A phosphorus dopant on an oxygen site (PO) in rutile tin dioxide (12.5% P) was studied in r²SCAN+D3(BJ)-ATM, where its total spin magnetic moment of the cell equals 1 μB and its largest single-site spin moment (m_max) equals 0.557 μB.